DFT results

When a neutral Sb vacancy in Zr5RuSb3 (P63/mcm) (36-atom cell) is calculated with DFT-HSE06, the DOS within ~0.4 eV of EF is 0.602 states/eV per atom. When Pt substituting for Ta in C15 TaCo2 (Fd-3m) (1 in 8) is calculated with DFT-r2SCAN, the DOS within ~0.4 eV of EF is 1.081 states/eV per atom, the electron spin polarization in an energy window around EF is -14.86 %, the net spin magnetisation per cell is 25.08 μB and the maximum local spin moment is 1.662 μB. We ran AM05 on an O substitutional on N in Hf2GeN (P63/mmc) (1 out of 8) and found that its DOS within ~0.4 eV of EF is 0.412 states/eV per atom. When a Zr substitutional on U in Fe2UP2 (I4/mmm) (1 out of 5) is calculated with DFT-r2SCAN (remark: doubtful: the cells may be in different spin or electronic states, so their differences needn't come from the stated change), the DOS within ~0.4 eV of EF is 0.623 states/eV per atom, the electron spin polarization in an energy window around EF is 13.77 %, the net spin magnetisation per cell is 5.566 μB and the maximum local spin moment is 1.807 μB. When Ta substituting for Sc (site 1 of 5) in Sc12TiAl3 (P4/mmm) (1 in 24) is calculated with DFT-PBEsol, the DOS within ~0.4 eV of EF is 1.274 states/eV per atom. We ran optB88-vdW on a Ga substitutional on Au (next to 12 Au) in Au7Rh (Fm-3m) (1 out of 28) and found that its DOS within ~0.4 eV of EF is 0.579 states/eV per atom. When a neutral vacant Pd site (site 4 of 4) in Pd9Nb2Y (I4/mmm) (24-atom supercell) is calculated with rMS-RPBEl, the DOS within ~0.4 eV of EF is 0.478 states/eV per atom. We ran DFT-r2SCAN on a neutral Cu vacancy (9-fold site) in Hf3Cu4Si2 (P-62m) (27-atom cell) and found that its DOS within ~0.4 eV of EF is 0.346 states/eV per atom. When a neutral vacant Ag site (site 2 of 2) in Ag3Au (I4/mmm) (32-atom supercell) is calculated with mBEEF (remark: doubtful), the DOS within ~0.4 eV of EF is 0.256 states/eV per atom. When PtAu2Cu4 (I4/mmm) is calculated with SOGGA, the DOS within ~0.4 eV of EF is 0.344 states/eV per atom. When a neutral Co-on-Si antisite in ThCr2Si2-type LaCo2Si2 (I4/mmm) (25-atom cell) is calculated with rMS-RPBEl, the DOS within ~0.4 eV of EF is 0.689 states/eV per atom. We ran DFT-PBEsol on a Ni substitutional on Pt (next to 8 Al and 2 Cu) in Al8CuPt2Rh (P422) (1 out of 4) and found that its DOS within ~0.4 eV of EF is 0.429 states/eV per atom. We ran DFT-HSE06 on Cu substituting for Au in BaAu2Sn (P63/mmc) (6.25% Cu) and found that its DOS within ~0.4 eV of EF is 0.366 states/eV per atom. We ran optB86b-vdW on TiZr2HfTe8 (P2/m) and found that its DOS within ~0.4 eV of EF is 0.414 states/eV per atom. We ran HSE12s on a neutral native Ca interstitial in AlZn7Ca2 (P-4m2) (30-atom supercell) and found that its DOS within ~0.4 eV of EF is 0.352 states/eV per atom. When a neutral vacant Pd site in Ga4PdIr2Ba (R-3m) (32-atom supercell) is calculated with DFT-HSE06, the DOS within ~0.4 eV of EF is 0.323 states/eV per atom. When a neutral vacant Pd site in AlPd6Ba2B (C2/m) (30-atom supercell) is calculated with HSEsol, the DOS within ~0.4 eV of EF is 0.320 states/eV per atom. When W3IrO8 (Immm) is calculated with OFR2, the DOS within ~0.4 eV of EF is 0.487 states/eV per atom. We ran DFT-HSE06 on SnSrBaGe (C2) and found that its DOS within ~0.4 eV of EF is 0.303 states/eV per atom. We ran DFT-HSE06 on Cd3MgGe2 (Pn-3m) and found that its DOS within ~0.4 eV of EF is 0.134 states/eV per atom. When a Hf substitutional on Sc (site 2 of 2) in Sc4ZnC2Bi (P-6m2) (1 out of 16) is calculated with MVS, the DOS within ~0.4 eV of EF is 0.473 states/eV per atom. When Fe6B2Si (Immm) is calculated with optB88-vdW, the DOS within ~0.4 eV of EF is 1.065 states/eV per atom, the electron spin polarization in an energy window around EF is -11.23 % and the maximum local spin moment is 1.563 μB. When In3PtTi12 (P4/mmm) is calculated with DFT (LDA), the DOS within ~0.4 eV of EF is 1.439 states/eV per atom. When Cu2CaP2 (I4/mmm) is calculated with N12, the DOS within ~0.4 eV of EF is 0.288 states/eV per atom.